First-principles data

crystal	symmetry	case	method	remark	Seebeck coefficient at 300 K (doping 1e+18 per cm³) [μV/K]	Seebeck coefficient at 300 K (doping 1e+19 per cm³) [μV/K]	Seebeck coefficient at 300 K (doping 1e+20 per cm³) [μV/K]	Seebeck coefficient at 300 K (doping 1e+21 per cm³) [μV/K]
Pd2As	#36	valence-band holes	HSE06 with spin–orbit coupling	-	-6	-6	-6	-4
KLiBeF4	#173	valence-band holes	r2SCAN with spin–orbit coupling	The holes are so heavy that they may hop rather than move in bands, which the calculation assumes	826	628	429	231